Simulation summary

Task: estimate the PBEsol result for the (0 0 1) surface of ZnHg₂Be (space group No. 4) (18.8 Å film).
Answer: theoretical band gap Eg 0.0 eV

Task: estimate the PBE result for AlBN₂ (space group No. 26).
Answer: theoretical band gap Eg 4.1 eV

Q: What does PBEsol give for N_C in SiC (space group No. 119) (under +1% of biaxial strain in the (001) plane, 1 in 27)?
A: The substitutional energy is -1.0 eV.

Task: estimate the r2SCAN result for Oᵢ (q = 0) in ε-InSe (32-atom cell, In-rich) (remark: doubtful: it includes the strain energy of another functional's geometry).
Answer: formation energy -1.7 eV

Q: What does r2SCAN+D4 give for a neutral Sb vacancy in AlSb (space group F-43m) (32-atom cell, Al-rich) (remark: doubtful: it includes the strain energy of another functional's geometry)?
A: The formation energy is 4.0 eV.

Task: estimate the HSE06 result for the (11-20) surface of Sn3SSeTe (space group P3m1) (4.2 Å film).
Answer: theoretical band gap Eg 1.7 eV

Task: estimate the MS2 result for V_Nb (q = 0) in MoNb₂TiSi₈ (space group No. 21) (24-atom cell, from the pure elements) (remark: doubtful: it includes the strain energy of another functional's geometry).
Answer: formation energy 3.1 eV

Q: What does PBEsol give for V_O (q = 0) (next to 4 Zn) in Zn₂MgO₃ (space group No. 119) (30-atom cell, from the pure elements)?
A: The formation energy is 3.8 eV.

Q: What does PBE give for Si₂GeC (space group No. 40)?
A: The C–neighbour distance averaged over the 4 closest atoms is 1.982 Å.

Task: estimate the HSEsol result for the (0 1 0) surface of AlScIn₂N₄ (space group No. 8) (6.9 Å film).
Answer: theoretical band gap Eg 2.2 eV

Q: What does PBE+D3 give for the (11-20) surface of Al2PAs (space group R3m) (7.9 Å film)?
A: The ionization potential is 5.4 eV.

Task: estimate the LDA result for Sn₂SSe₃ (space group No. 164).
Answer: theoretical band gap Eg 0.4 eV

Q: What does HSE06@PBE give for a sheet of InGaS2 (remark: doubtful)?
A: The E_vac − E_CBM is 4.1 eV.

Task: estimate the PBE+D3(BJ) result for SnZnBr₆ (space group No. 146).
Answer: εs 9

Task: estimate the PBE result for the (100) surface of In3NAs2 (space group Imm2) (6.0 Å film) (remark: doubtful: it includes the strain energy of another functional's geometry).
Answer: specific surface energy 0.5 J m⁻²

Task: estimate the vdW-DF-cx result for the (001) surface of Ni (space group Fm-3m) (5.3 Å film).
Answer: magnetic moment 0.7 μB/atom

Q: What does HSE06@PBE give for the (1 0 0) surface of Pb₅Se₃Te₂ (space group No. 12) (12.7 Å film)?
A: The ionization potential is 5.1 eV.

Q: What does LDA give for Ir₂P (space group No. 225) (remark: doubtful: it includes the strain energy of another functional's geometry)?
A: The ΔHf is -0.4 eV per atom.

Q: What does PBE give for CSi2 (space group P-3m1)?
A: The density of states within about 0.4 eV of the Fermi energy is 0.224 states/eV per atom.

Q: What does PBEsol give for the (1 0 0) surface of orthorhombic NiGe (space group No. 62) (10.6 Å film)?
A: The E_vac − EF is 4.7 eV.

Task: estimate the PBEsol result for Ni₃CoFe₂O₈ (space group No. 166) (remark: doubtful).
Answer: theoretical band gap Eg 0.0 eV

Q: What does r2SCAN give for the (001) surface of rutile GeO2 (space group P42/mnm) (4.3 Å film)?
A: The ionization potential is 7.2 eV.

Q: What does r2SCAN give for VZrF₆ (space group No. 139)?
A: The largest local spin magnetic moment μ_spin is 2.167 Bohr magnetons.

Q: What does PBE give for the (1 1 1) surface of L12 Cu₃Au (space group No. 221) (8.6 Å film) (remark: doubtful: it includes the strain energy of another functional's geometry)?
A: The specific surface energy is 1.0 J m⁻².